DFT results

r2SCAN+rVV10//rev-vdW-DF2 gives Zn(C2H5)2* dissociation into Zn(C2H5)* and C2H5* on Zn-precovered Ru(0001) (15.7 Zn/nm²) (1.02 nm² of surface per periodic cell) (remark: the same calculation in rev-vdW-DF2 missed its lab check on clean surfaces' barriers) a transition-state energy relative to the adsorbed reactant of 0.03 eV and an apparent activation barrier, referenced to the gas-phase reactant of -0.75 eV.